First-principles data

Q: What does rigid-ion Morse (force field) give for SrCaTi2O6 (space group I-42m) (remark: doubtful: the cell and its end members may not have kept one structure)?
A: The energy of mixing from SrTiO3 and CaTiO3 in the I4/mcm structure is 12.34 meV/atom.